First-principles data

ωB97M-V/SMD//B3LYP-D4 with 12 explicit outer waters plus a DLPNO-CCSD(T) correction found without them predicts that [MoO2Cl2(OH)(H2O)]⁻ = [MoO3Cl2(H2O)]²⁻ + H⁺ (aqueous) (remark: the same calculation in ωB97M-V/SMD missed its lab check; the method's mean absolute error on like measurements is 1.9 log units) has a pK_a at 25 °C of 1.4.

ωB97M-V/SMD//B3LYP-D4 with 12 explicit outer waters gives the dissociation of protonated NH2OH in water (NH3OH⁺ ⇌ NH2OH + H⁺) (ligand, in any protonation state: hydroxylamine) (remark: the method's mean absolute error on like measurements is 1.1 log units) a pK_a at 25 °C of 5.8 and a standard free energy of reaction (ΔG°_r, 25 °C) of 33.3 kJ/mol.

ωB97M-V/SMD//B3LYP-D4 with 12 explicit outer waters gives the aqueous equilibrium [NbO(O2)2(H2O)2]⁻ ⇌ [NbO(O2)2(OH)]²⁻ + H2O + H⁺ (ligand, in any protonation state: peroxide) (remark: this method missed its lab check; the method's mean absolute error on like measurements is 1.6 log units) a pK_a at 25 °C of 6.0 and a standard free energy of reaction (ΔG°_r, 25 °C) of 34.4 kJ/mol.

ωB97M-V/SMD//B3LYP-D4 with 12 explicit outer waters plus a DLPNO-CCSD(T) correction found without them predicts that the ionization equilibrium C2HF3O2 ⇌ H⁺ + C2F3O2⁻ (aqueous) (ligand, in any protonation state: trifluoroacetate) (remark: the method's mean absolute error on like measurements is 1.0 log units; a species often fell apart among outer waters) has a pK_a at 25 °C of 0.4.